Computed values

Crystal  Space group  Case  Functional  Volume [Å³ per atom]
LaTiO2S  P4/mmm  at 12 GPa  SevenNet-l3i5 (machine-learned potential)  13.7